Computed values

DFT-r2SCAN run on Co₃Cu₂Be₃Si (#107) finished: formation energy = -0.3 eV/atom
DFT (LDA) run on Cu2ZrSn (P63/mmc) finished: formation energy = -0.3 eV/atom
DFT-r2SCAN run on Ba₃Co(CN)₃ (#167) finished: formation energy = -0.6 eV/atom
DFT-r2SCAN run on RbK₂Au₃P₂ (#166) finished: formation energy = -0.6 eV/atom
r2SCAN+rVV10 run on Ba₂BiSb₂ (#71) finished: formation energy = -1.0 eV/atom
r2SCAN+rVV10 run on Y₂Zn₆Ge₃ (#189) finished: formation energy = -0.4 eV/atom
DFT-r2SCAN run on silver perrhenate (AgReO₄) (#84) finished: formation energy = -1.3 eV/atom; vs experiment: AgReO4 (I41/a): formation enthalpy -176 kcal/mol, or -1.27 eV/atom (298 K)
DFT-r2SCAN run on BaPdO2 (P4/mmm) finished: formation energy = -1.8 eV/atom
DFT-r2SCAN run on Y₃Ni₂Ru₄Sn₅ (#71) finished: formation energy = -0.4 eV/atom
r2SCAN+U run on Li₂FeF₅ (#8) finished: formation energy = -2.9 eV/atom
DFT-PBEsol run on Zr2Tc (I4/mmm) finished: formation energy = -0.3 eV/atom
HSE06+D3 run on příbramite (CuSbSe2) (Pnma) finished: formation energy = -0.3 eV/atom; vs experiment: formation enthalpy -98.5 kJ/mol (298 K, EMF)
DFT-HSE06 run on mercury indium sulfide (HgIn₂S₄) (#82) finished: formation energy = -0.6 eV/atom
optB86b-vdW run on germanium diarsenide (GeAs₂) (#26) finished: formation energy = 0.0 eV/atom
DFT-r2SCAN run on Sm₂MoSiO₈ (#82) finished: formation energy = -3.2 eV/atom
DFT-r2SCAN run on MnInAsSe (R3m) finished: formation energy = -0.6 eV/atom